Calculated properties

At the HSE06 ΔSCF on r²SCAN+rVV10 geometries level, a surface Zn atom (bonded to 3 O, and to N of the adsorbate; 1.4 Å below the adsorbate-free surface's top heavy atom) beside intact adsorbed pyridine on hydroxylated wz-ZnO(0001) (5.6 μ-OH nm⁻²) (coverage 0.92 × 10¹⁴ cm⁻²) (remark: the slab has an unscreened polarization field; the slab's own field lowers the top's lines by roughly 0.2 eV against the substrate's; its calibration, in a metal, may not carry over; a bond of the surface opens) shows a Zn 2p3/2 binding energy (referenced to the vacuum level of the adsorbate-free surface, calibrated to one measured line) of 1024.44 eV.

At the r²SCAN level, a complex of an As-for-N substitution and a B-for-Ga substitution in hexagonal gallium nitride (charge +4, C1 symmetry, local vibrational mode: the 5th highest of 5 found about its light atoms, in a phonon gap) (remark: its lab check passed, but had no case like this; further local modes may be missing) shows a wave number within the harmonic approximation of 383 cm-1 and a harmonic vibrational frequency with the defect's ¹¹B replaced by ¹⁰B of 386 cm-1.